Calculated properties

ZrNI [R-3m] (at 300 K) was studied in r²SCAN+rVV10, where its median velocity of phonons carrying heat along the best-conducting direction equals 2.2 km/s and its median relaxation time of heat-carrying phonons along the highest-κ direction equals 21 ps.
Within r²SCAN+rVV10, BaTbAgTe3 [Cmcm] (at 300 K) is found to have a median velocity of phonons carrying heat along the best-conducting direction of 1.4 km/s and a median relaxation time of heat-carrying phonons along the highest-κ direction of 13 ps.
Within r²SCAN, La$_4$O$_4$Se$_3$ [Amm2] (at T = 300 K) is found to have a median velocity of phonons carrying heat along the best-conducting direction of 1.7 km/s and a median relaxation time of heat-carrying phonons along the highest-κ direction of 8.1 ps.
Within r²SCAN, Nd$_2$Ta$_2$O$_7$Cl$_2$ [C2/m] (at T = 300 K) is found to have a κ-weighted median phonon group velocity for transport along the least conductive direction of 1.9 km/s and a median lifetime of the phonons responsible for heat conduction along the hardest heat-flow direction of 17 ps.